Calculated properties

Crystal; Symmetry; Theory; Result
tetragonal RuCo4Hf5; P4/mmm; r2SCAN; "nearest neighbours (Hf–Co) 2.75 Å; nearest neighbours (Hf–Ru) 2.78 Å"
orthorhombic AgMg3Ca; Cmmm; r2SCAN; bulk modulus 40 GPa
monoclinic OsKOBr4; C2/m; r2SCAN+rVV10; "gap slope with pressure -39.0 meV/GPa; calculated gap slope with log volume 0.82 eV; calculated least direct gap slope with log volume 0.89 eV; log moment slope with log volume 0.43; hydrostatic bulk modulus 21.0 GPa"
BiVO4; C2/c; r2SCAN; "mean Bader charge (Bi) 2.10 e; mean Bader charge (V) 2.22 e; mean Bader charge (O) -1.08 e"
orthorhombic yttrium fluoride; Cmcm; r2SCAN; distance to the next valence band 0.04 eV
triclinic Fr2S2O7; P-1; r2SCAN; "mean Bader charge (Fr) 0.95 e; mean Bader charge (S) 3.96 e; mean Bader charge (O) -1.40 e"
trigonal Zn2HgRb3F9; P-3m1; r2SCAN; distance to the next valence band 0.00 eV
monoclinic NbTl2Br6; P2_1/c; r2SCAN+rVV10; "hole mass (at 4° from a) 1.7 m_e; hole mass (at 4° from the normal to the ab plane) 5.8 m_e; hole mass (along b) 6.1 m_e"
Na2CoCl2F2; C2/m; HSE06; sizes of the largest moments within atomic spheres (Co) 2.57 μB
Cs6O2BrCl; R3; r2SCAN with spin–orbit coupling; "valence spin splitting 10 meV; valence spin splitting coefficient α 0.13 eV Å; conduction spin splitting 0.00 meV"
Ag6Au2Zn; C2/m; r2SCAN; "mean Bader charge (Ag) 0.05 e; mean Bader charge (Au) -0.41 e; mean Bader charge (Zn) 0.51 e"
SrMo2O5(SeO3)2; P-1; GW (G0W0@r2SCAN); calculated band gap 4.61 eV